formula  symmetry  system  method  remark  result
ordered In0.5Ga0.5P0.25Sb0.75  P3m1  +1.6% uniaxial strain along [0001]  r2SCAN meta-GGA  -  calculated band gap 0.00 eV
SrRuCdH6  Cm  -  PET-OMAD-S+D3(BJ) (machine-learned potential)  -  lowest optical phonon at the zone centre (negative if imaginary) 131.0 cm⁻¹
Cs3In2I5  C2/m  -  HSE06 hybrid DFT  -  calculated band gap 2.86 eV
MgSc3Ru2  P4/mmm  -  DFT (PBEsol)  -  resistivity times mean free path, ρλ (along c) 11.34 10⁻¹⁶ Ω m²
ScInW2O8  P-3m1  -  r2SCAN meta-GGA  -  volume 18.0 Å³/atom
LaAuInGa2  Imm2  -  PET-OMAD-S (machine-learned potential)  -  bulk modulus 78 GPa
InGaSb2P4  Amm2  -  optPBE-vdW  -  volume 22.7 Å³/atom
MnCuZn6  P4/mmm  -1% biaxial strain in the (001) plane  DFT (PBEsol)  doubtful: it relaxed to a cell whose proportions differ from the given one's by over 8%  lowest optical phonon at the zone centre (negative if imaginary) 111.3 cm⁻¹
Ba4Zr3O10  I4/mmm  -  rigid-ion Morse (force field)  -  elastic constant C44 45.71 GPa; Poisson's ratio (Hill average) 0.278; longitudinal speed of sound in a polycrystal 6.273 km/s; transverse speed of sound in a polycrystal 3.477 km/s; elastic Debye temperature 460.4 K
Sc3N2  R-3m  -  DFT (PBEsol)  -  lowest optical phonon at the zone centre (negative if imaginary) 138.9 cm⁻¹
SrYAgTe3  Cmcm  -  PET-OMAD-S+D3(BJ) (machine-learned potential)  -  shear modulus (Hill average) 20.88 GPa; Young's modulus (Hill average) 54.31 GPa; Poisson's ratio (Hill average) 0.301; longitudinal speed of sound in a polycrystal 3.323 km/s; transverse speed of sound in a polycrystal 1.774 km/s; elastic Debye temperature 194.7 K
ordered W0.25Mo0.75Se2  P-6m2  +1.5% uniaxial strain along [11-20]  rVV10  -  lowest optical phonon at the zone centre (negative if imaginary) 15.14 cm⁻¹